DFT-r2SCAN run on NiRhAs [P4/nmm, #129], r2SCAN structure finished: product ρλ of resistivity and mean free path (constant mean free path, along a) = 26.0 ×10⁻¹⁶ Ω m², product ρλ of resistivity and mean free path (constant mean free path, along c) = 38.6 ×10⁻¹⁶ Ω m², product ρλ of resistivity and mean free path (constant mean free path, from the conductivity's mean over directions) = 29.2 ×10⁻¹⁶ Ω m²
DFT-PBEsol run on zvyagintsevite (Pd3Pb), r2SCAN structure finished: product ρλ of resistivity and mean free path (constant mean free path) = 71.5 ×10⁻¹⁶ Ω m²
LAK run on SrRu2Ge2 [I4/mmm, #139], r2SCAN structure finished: product ρλ of resistivity and mean free path (constant mean free path, along a) = 24.8 ×10⁻¹⁶ Ω m², product ρλ of resistivity and mean free path (constant mean free path, along c) = 27.6 ×10⁻¹⁶ Ω m², product ρλ of resistivity and mean free path (constant mean free path, from the conductivity's mean over directions) = 25.7 ×10⁻¹⁶ Ω m²
LAK run on Hf2InC MAX phase [P63/mmc], r2SCAN structure finished: product ρλ of resistivity and mean free path (constant mean free path, along a) = 15.1 ×10⁻¹⁶ Ω m², product ρλ of resistivity and mean free path (constant mean free path, along c) = 61.0 ×10⁻¹⁶ Ω m², product ρλ of resistivity and mean free path (constant mean free path, from the conductivity's mean over directions) = 20.1 ×10⁻¹⁶ Ω m²
DFT-PBEsol run on Y5Ir3 [P63/mcm], r2SCAN structure (remark: the structure isn't fully relaxed) finished: product ρλ of resistivity and mean free path (constant mean free path, along a) = 33.8 ×10⁻¹⁶ Ω m², product ρλ of resistivity and mean free path (constant mean free path, along c) = 24.8 ×10⁻¹⁶ Ω m², product ρλ of resistivity and mean free path (constant mean free path, from the conductivity's mean over directions) = 30.1 ×10⁻¹⁶ Ω m²
r2SCAN + SOC run on Chevrel-phase Mo3Se4, r2SCAN structure finished: product ρλ of resistivity and mean free path (constant mean free path, along a) = 82.9 ×10⁻¹⁶ Ω m², product ρλ of resistivity and mean free path (constant mean free path, along c) = 121 ×10⁻¹⁶ Ω m², product ρλ of resistivity and mean free path (constant mean free path, from the conductivity's mean over directions) = 92.5 ×10⁻¹⁶ Ω m²
LAK run on Y2AlGe3 [Pnma, #62], r2SCAN structure, axes b < a < c finished: product ρλ of resistivity and mean free path (constant mean free path, along a) = 15.6 ×10⁻¹⁶ Ω m², product ρλ of resistivity and mean free path (constant mean free path, along b) = 42.8 ×10⁻¹⁶ Ω m², product ρλ of resistivity and mean free path (constant mean free path, along c) = 54.9 ×10⁻¹⁶ Ω m², product ρλ of resistivity and mean free path (constant mean free path, from the conductivity's mean over directions) = 28.4 ×10⁻¹⁶ Ω m²
LAK run on Pt2CdZn [P4/mmm, #123], r2SCAN structure finished: product ρλ of resistivity and mean free path (constant mean free path, along a) = 12.6 ×10⁻¹⁶ Ω m², product ρλ of resistivity and mean free path (constant mean free path, along c) = 9.87 ×10⁻¹⁶ Ω m², product ρλ of resistivity and mean free path (constant mean free path, from the conductivity's mean over directions) = 11.5 ×10⁻¹⁶ Ω m²
DFT-PBEsol run on YOsB4 [Pbam], r2SCAN structure, axes c < a < b finished: product ρλ of resistivity and mean free path (constant mean free path, along a) = 24.7 ×10⁻¹⁶ Ω m², product ρλ of resistivity and mean free path (constant mean free path, along b) = 25.7 ×10⁻¹⁶ Ω m², product ρλ of resistivity and mean free path (constant mean free path, along c) = 33.2 ×10⁻¹⁶ Ω m², product ρλ of resistivity and mean free path (constant mean free path, from the conductivity's mean over directions) = 27.4 ×10⁻¹⁶ Ω m²
DFT-r2SCAN run on α-Ti3AlC2, r2SCAN structure finished: product ρλ of resistivity and mean free path (constant mean free path, along a) = 14.9 ×10⁻¹⁶ Ω m², product ρλ of resistivity and mean free path (constant mean free path, along c) = 65.1 ×10⁻¹⁶ Ω m², product ρλ of resistivity and mean free path (constant mean free path, from the conductivity's mean over directions) = 20.1 ×10⁻¹⁶ Ω m²
DFT-r2SCAN run on C11b Ti2Pd, r2SCAN structure finished: product ρλ of resistivity and mean free path (constant mean free path, along a) = 10.1 ×10⁻¹⁶ Ω m², product ρλ of resistivity and mean free path (constant mean free path, along c) = 14.1 ×10⁻¹⁶ Ω m², product ρλ of resistivity and mean free path (constant mean free path, from the conductivity's mean over directions) = 11.2 ×10⁻¹⁶ Ω m²
DFT-r2SCAN run on rock-salt YSb, r2SCAN structure (remark: without dispersion, so weakly bound layers or chains may lie too far apart) finished: product ρλ of resistivity and mean free path (constant mean free path) = 77.7 ×10⁻¹⁶ Ω m²